crystal; space group; system; measured; theory; remark; result
W3Nb2MoRu3Ni3; P-1; -; -; r2SCAN+rVV10; doubtful: the average over energy may be far from the value at the Fermi level itself, and can even change the other way; density of states N(E) averaged over approximately EF ± 0.4 eV 0.642 states/eV per atom
CGe₂Pb₂Si; P3m1; -; -; HSE06; -; "density of states N(E) averaged over approximately EF ± 0.4 eV 0.159 states/eV per atom; Voigt–Reuss–Hill shear modulus 34.07 GPa; VRH Young's modulus 86.58 GPa; single-crystal elastic constant C11 113.7 GPa; single-crystal elastic constant C12 43.89 GPa; single-crystal elastic constant C13 32.10 GPa"
MgRhN (magnesium rhodium nitride); P4₂/mmc; -; -; MS-B86bl; -; density of states N(E) averaged over approximately EF ± 0.4 eV 0.362 states/eV per atom
Ca2HfZrP4; P2/m; -; -; PBEsol; -; "density of states N(E) averaged over approximately EF ± 0.4 eV 0.172 states/eV per atom; Voigt–Reuss–Hill shear modulus 57.25 GPa; VRH Young's modulus 141.0 GPa; frequency of the highest optical mode at Γ in the computed cell 330.4 cm^-1; νH 0.232; longitudinal sound speed in the polycrystalline material 5.819 km/s"
YMnRuP₂ (yttrium manganese ruthenium phosphide); I4̄m2; -; -; r2SCAN; -; "density of states N(E) averaged over approximately EF ± 0.4 eV 0.553 states/eV per atom; frequency of the highest optical mode at Γ in the computed cell 454.6 cm^-1"
Ti-Mn-Fe-Pt compound Ti₂MnFePt₄; Cmmm; -; -; PBEsol+SOC; -; "density of states N(E) averaged over approximately EF ± 0.4 eV 0.767 states/eV per atom; highest spin magnetic moment among all atomic sites 3.286 μB; magnitude of the largest atomic orbital magnetic moment 0.063 μB"
tin ditelluride; P3̄m1; -; -; r2SCAN+rVV10; -; "density of states N(E) averaged over approximately EF ± 0.4 eV 0.496 states/eV per atom; frequency of the highest optical mode at Γ in the computed cell 154.9 cm^-1"
L10 MnPd; -; +3% [001] uniaxial strain; unstrained MnPd (CuAuI type, P4/mmm): ordered moment 4.4 μB (for Mn, 298 K, neutron diffraction); HSE06; -; "density of states N(E) averaged over approximately EF ± 0.4 eV 0.245 states/eV per atom; frequency of the highest optical mode at Γ in the computed cell 209.4 cm^-1; highest spin magnetic moment among all atomic sites 4.524 μB; total energy per atom referenced to zero strain 4.173 meV atom⁻¹; uniaxial stress (+ tensile, − compressive) 2.857 GPa"
ordered Mg₀.₇₅Zn₀.₂₅Ge₂; R3̄m; -; -; PBEsol; -; "density of states N(E) averaged over approximately EF ± 0.4 eV 0.258 states/eV per atom; Voigt–Reuss–Hill shear modulus 25.36 GPa; VRH Young's modulus 66.16 GPa; single-crystal elastic constant C11 103.0 GPa; single-crystal elastic constant C12 36.10 GPa; single-crystal elastic constant C13 36.83 GPa"
CaScPt2; Amm2; -; -; HSE06; -; density of states N(E) averaged over approximately EF ± 0.4 eV 0.394 states/eV per atom
AsBi₅; Cm; -; -; rVV10; -; density of states N(E) averaged over approximately EF ± 0.4 eV 0.308 states/eV per atom
LaNiO₃ (lanthanum nickel oxide); R3̄c; -; -; HSE06; -; "density of states N(E) averaged over approximately EF ± 0.4 eV 0.091 states/eV per atom; spin polarisation near the Fermi level 100 %; highest spin magnetic moment among all atomic sites 1.211 μB"